Calculated properties

According to DFT-r2SCAN, Rb2TiH5 (#123) has a volume of 20 Å³ per atom.
At the DFT-r2SCAN level, Ag8Cu (C2/m) (+1.5% biaxial strain in the (100) plane) shows a volume of 17 Å³ per atom.
At the PET-MAD-S 1.6 (machine-learned potential) level, Mg3GaSn4 (#47) shows a volume of 23 Å³ per atom.
According to PET-OMat-S (machine-learned potential), Mg3SnGe5P6 (#8) has a volume of 20 Å³ per atom.
According to PET-MAD-S 1.6+D3(BJ) (machine-learned potential), BiSe2 (#12) (biaxial ε_∥ = -0.75%, (001) plane) has a volume of 27 Å³ per atom.
According to MACE-MPA-0+D3(BJ) (machine-learned potential), W3S2Se2Te2 (#156) (biaxial ε_∥ = -1%, (0001) plane) has a volume of 21 Å³ per atom.
According to DFT-PBEsol, wurtz-kesterite Ag2ZnSiS4 has a volume of 20 Å³ per atom.
At the DFT-HSE06 level, NbV3O10 (#1) (P = 1.5 GPa) shows a volume of 13 Å³ per atom.